{"compound": "CaEuCu2Sb2", "space_group": "No. 164", "method": "DFT-r2SCAN", "plasma frequency ω_p [eV]": 1.34, "rms band velocity at the Fermi level [×10⁵ m/s]": 3.47, "λ × ρ_0 [×10⁻¹⁶ Ω m²]": 99.1, "minimum plasma frequency [eV]": 0.64, "maximum plasma energy ħω_p [eV]": 1.58, "resistivity × MFP along the best axis [×10⁻¹⁶ Ω m²]": 72.1}
{"compound": "MgRhIn5", "space_group": "No. 123", "method": "DFT-r2SCAN", "mean Bader charge on magnesium atoms [e]": 1.52, "mean Bader charge on rhodium atoms [e]": -0.95, "mean Bader charge on indium atoms [e]": -0.11}
{"compound": "PbSbF7", "space_group": "No. 2", "method": "r²SCAN+rVV10", "effective electron mass along a direction 10° from [010] [m₀]": 0.72, "effective mass of electrons at an angle of 8° to the crystallographic a axis [m₀]": 1.1, "electron effective mass m_e* at 7° from the (001) normal [m₀]": 2.9}
{"compound": "Nb4CoP", "space_group": "P4/mcc", "method": "DFT-r2SCAN", "PDOS(E_F) of niobium 4d orbitals per eV per atom of Nb": 0.81, "PDOS(E_F) of cobalt 3d orbitals per eV per atom of Co": 0.74, "PDOS(E_F) of phosphorus 3p orbitals per eV per atom of P": 0.056}
{"compound": "HfCoRuGa", "space_group": "No. 216", "method": "DFT-r2SCAN", "real dielectric function ε_1(633 nm)": 2.7, "absorptive part ε_2 of the complex permittivity for 633 nm light": 21}
{"compound": "Ag5ScF8", "space_group": "No. 5", "method": "r²SCAN + SOC", "spin splitting of the valence band [meV]": 21, "valence-band spin-splitting constant [eV Å]": 0.10, "energy separation of the spin-split conduction bands [meV]": 0.00}
{"compound": "Rb2CdSnSe4", "space_group": "No. 121", "method": "r²SCAN+rVV10", "avg. Bader vol. (Rb) [Å3]": 25.8, "avg. Bader vol. (Cd) [Å3]": 21.5, "avg. Bader vol. (Sn) [Å3]": 20.5, "avg. Bader vol. (Se) [Å3]": 36.4}
{"compound": "SrMgAlSn2", "space_group": "No. 119", "method": "DFT-r2SCAN", "principal EFG component V_zz at the Sn site [×10²¹ V/m²]": -16.3, "η_Q(Sn)": 0.76}
{"compound": "FrH2Cl", "space_group": "No. 59", "method": "r²SCAN+rVV10", "electron DOS mass m_de [m₀]": 0.53, "effective conduction band density of states (300 K) [cm⁻³]": 9.6e+18, "splitting between the lowest and second-lowest conduction bands [eV]": 0.26, "hole eff. mass [m₀]": 2.0, "valence band DOS mass [m₀]": 6.5, "VB effective density of states at 300 K [cm⁻³]": 4.2e+20}
{"compound": "LaMn2Al9", "space_group": "No. 191", "method": "DFT-r2SCAN", "interband ε_2 at 0.5 eV": 45, "interband ε_2 at 0.75 eV": 35, "interband ε_2 at 1 eV": 30, "interband ε_2 at 1.25 eV": 32, "interband ε_2 at 1.5 eV": 31, "interband ε_2 at 2 eV": 31}
{"compound": "La3In4Ge", "space_group": "No. 140", "method": "DFT-r2SCAN", "number of 5d electrons per lanthanum atom in filled states": 2.2, "lanthanum 5d band centre (filled states only, Fermi level at zero) [eV]": -1.63, "number of 4f electrons per lanthanum atom in filled states": 0.1, "lanthanum 4f band centre (filled states only, Fermi level at zero) [eV]": -1.00, "number of 5s electrons per indium atom in filled states": 1.1, "indium 5s band centre (filled states only, Fermi level at zero) [eV]": -5.20}
{"compound": "Y3Ga3AlGe2", "space_group": "P-62m", "method": "DFT-r2SCAN", "DOS(E_F) [per eV per atom]": 0.36}